{"formula": "monoclinic GeSi9Sn4", "sg": "Cm, monoclinic", "xc": "HSEsol", "density of states within about 0.4 eV of the Fermi energy [states/eV per atom]": 0.137}